First-principles data

SrPbRu2O6 (Pmma), Pmma order with 33% unlike pairs / DFT-PBEsol / computed band gap: 0.0 eV
Rb3CsI2Br2 (I4/mmm) / HSE06@PBE / computed band gap: 4.7 eV